With r²SCAN, we obtain for Sn$_4$CdSeTe$_4$ (R3m) (keeping the Sn$_4$GeSeTe$_4$ lattice) a mean distance to the nearest neighbour of 2.982 Å and a mean distance from the Cd site to its 6 nearest neighbours of 3.044 Å.
With r²SCAN, we obtain for TaMoCo$_4$ (F-43m) (keeping the HfMoCo$_4$ lattice) a mean distance to the nearest neighbour of 2.494 Å and a mean distance from the Ta site to its 16 nearest neighbours of 2.799 Å.